Computed values

BaLa4Cu5O12 (P4/m) by r2SCAN+U => net spin moment 0.00 μB per atom
Ca3MnFe2O8 (P21, #4) by r2SCAN+U => shear modulus μ 71.1 GPa, elastic modulus (E) 185 GPa, Poisson ratio 0.30, mass per unit volume 4.22 g/cc, bulk modulus B 154 GPa, universal anisotropic index 0.08
C26H22Ag2F14O4S2 (P-1, #2) by r2SCAN+rVV10 => C44 7.3 GPa, C55 3.8 GPa, C66 6.6 GPa, C14 -0.1 GPa, C15 2.3 GPa, C16 0.1 GPa
Hg3Tl6Se2S (C2/m) by r2SCAN+rVV10 => average Bader charge of Hg -0.08 e, average Bader charge of Tl 0.48 e, average Bader charge of Se -0.84 e, average Bader charge of S -0.94 e
C12H18BBrN3P (P-1, #2) by r2SCAN+rVV10 => convex hull distance ΔE_hull 291 meV per atom, cohesive energy Ec 4.49 eV/atom, mass per unit volume 1.50 g/cc
Mn4AuAlC2 (P-6m2) by r2SCAN => reflectivity for light of wavelength 450 nm 49 %, reflectivity for light of wavelength 550 nm 51 %, reflectivity for light of wavelength 633 nm 57 %, reflectivity for light of wavelength 650 nm 58 %
C5H10BrN3O (P-1) by r2SCAN+rVV10 => convex hull distance ΔE_hull 110 meV per atom, cohesive energy Ec 4.37 eV/atom, mass per unit volume 1.78 g/cc
Eu3GdO4Cl4 (Pmm2) by r2SCAN => V/N 17.7 Å^3/atom
BaV2O5 (Pmmn) by r2SCAN+U => barium electric field gradient (Vzz) 8.74 ×10²¹ V/m², electric field gradient asymmetry η at the barium nucleus 0.75, magnitude of CQ(Ba) 49.9 MHz, highest Ba NQR frequency 27.2 MHz, vanadium electric field gradient (Vzz) 8.56 ×10²¹ V/m², electric field gradient asymmetry η at the vanadium nucleus 0.69
NpHAt2 (R3m, #160) by HSE06 => computed band gap 2.82 eV
Rh2In (Pnma, #62) by r2SCAN => unscreened Drude ħω_p 3.36 eV, smallest principal value of unscreened ħω_p 3.01 eV, plasmonic FOM (−Re ε/Im ε) at 633 nm 0.54, solar absorptance of an opaque sample 33 %, daylight transmittance of a 10 nm film 21 %, spectral width of the indefinite-permittivity range 0.00 eV
Fr3ICl2 (P-3m1, #164) by r2SCAN+rVV10 shifted to the HSE06 gap => refractive index perpendicular to the c axis at 589 nm 1.70, RI at 589 nm (along c) 1.71
Ag2ScAsSe4 (Imma, #74) by r2SCAN => compression modulus 71 GPa
ScMg2Ag2 (Cmmm, #65) by r2SCAN => ε2 at 0.5 eV excluding the intraband (Drude) term 49, ε2 at 0.75 eV excluding the intraband (Drude) term 50, ε2 at 1 eV excluding the intraband (Drude) term 36, ε2 at 1.25 eV excluding the intraband (Drude) term 23, ε2 at 1.5 eV excluding the intraband (Drude) term 16, ε2 at 2 eV excluding the intraband (Drude) term 15
ordered Cd0.5Zn0.5S (R3m, #160) by r2SCAN => cadmium electric field gradient (Vzz) -1.03 ×10²¹ V/m², electric field gradient asymmetry η at the cadmium nucleus 0.00, zinc electric field gradient (Vzz) -0.88 ×10²¹ V/m², electric field gradient asymmetry η at the zinc nucleus 0.00, magnitude of CQ(Zn) 2.60 MHz, highest Zn NQR frequency 0.780 MHz
ErSCl (Pmmn, #59) by r2SCAN+rVV10 => average Bader volume per Er atom 14.6 Å³, average Bader volume per S atom 30.1 Å³, average Bader volume per Cl atom 32.2 Å³
Dy2Zn(SO4)2(TeO3)2 (P-1, #2) by HSE06 (remark: 4f levels left out) => computed band gap 5.83 eV
Li4CuV5O15Cl (P4, #75) by r2SCAN+U => convex hull distance ΔE_hull 64 meV per atom, mass per unit volume 2.82 g/cc
Sc2InSn (P4/mmm, #123) by r2SCAN => color coordinate L* 75, a* value -1, colour coordinate b* -3, CIE 1976 a,b chroma 3
IrCu4Zn4 (I4/mmm, #139) by r2SCAN => copper electric field gradient (Vzz) -3.17 ×10²¹ V/m², electric field gradient asymmetry η at the copper nucleus 0.82, magnitude of CQ(Cu) 16.8 MHz, highest Cu NQR frequency 9.31 MHz, zinc electric field gradient (Vzz) -2.75 ×10²¹ V/m², electric field gradient asymmetry η at the zinc nucleus 0.97
Nb3Mn8In (Cm) by r2SCAN => DOS at the Fermi level 0.81 per eV per atom
Sr2RhPt3Sb4 (P-4m2, #115) by r2SCAN => volume-normalised absorption cross-section of a small spherical particle in water over 400–700 nm 25 μm²/μm³, volume-normalised absorption cross-section of a small spherical particle in water over 700–1350 nm 6.6 μm²/μm³
Y10In3Sn3 (P-62m, #189) by r2SCAN => C11 138 GPa, C12 34.0 GPa, C13 29.3 GPa, C33 96.2 GPa, C44 39.5 GPa
Hf2NbC2 (C2/c, #15) by r2SCAN => Nb–C nearest-neighbor distance 2.15 Å, Hf–C nearest-neighbor distance 2.26 Å
beta-Ni2P2O7 by r2SCAN+U => mh at 13° to the (001) plane normal 3.5 m0, hole effective mass along the b axis 5.3 m0, mh* (13° from a) 8.2 m0
orthorhombic Sb2Se3 by r2SCAN+rVV10 shifted to the HSE06 gap => computed absorption onset energy minus bandgap 0.41 eV, direct optical absorption onset E_onset at 10 μm⁻¹ 2.23 eV, optical absorption coefficient for vertical transitions at a wavelength of 589 nm 7.4 per μm, photovoltaic efficiency limit of a 0.5 μm film from direct optical transitions 21.5 %
Zr2CoZn3 (R-3m, #166) by r2SCAN => ωp 3.82 eV, rms Fermi velocity ⟨v_F²⟩^(1/2) 4.52 ×10⁵ m/s, interconnect figure of merit ρλ 16.2 ×10⁻¹⁶ Ω m², ħω_p,min 3.58 eV, maximum Drude plasma frequency 4.27 eV, ρλ along the most favorable axis 13.2 ×10⁻¹⁶ Ω m²
2H-PbI2 by r2SCAN+rVV10 => electron occupation of the 6s subshell per lead atom 2.0, centre of gravity of the occupied Pb 6s states with respect to the top of the valence band -6.91 eV, electron occupation of the 6p subshell per lead atom 1.6, electron occupation of the 5p subshell per iodine atom 5.3, centre of gravity of the occupied I 5p states with respect to the top of the valence band -1.55 eV
ZrGeTe3 (Pnma, #62) by r2SCAN+rVV10 => Ge–Te nearest-neighbor distance 2.75 Å, Zr–Te nearest-neighbor distance 2.89 Å
V4CuGaC2 (P-6m2, #187) by r2SCAN => compression modulus 191 GPa
SrPdBr4 (I-4m2, #119) by r2SCAN+rVV10 => average electron effective mass 0.73 m0
K3USe4 (P2/c) by r2SCAN+rVV10 shifted to the HSE06 gap => static index of refraction (electronic only) 2.24, high-frequency relative permittivity 5.01, real part of the complex refractive index at 589 nm 2.51, long-wavelength birefringence 0.159, refractive-index anisotropy at 589 nm 0.293, direct optical absorption onset E_onset at 1 μm⁻¹ 2.36 eV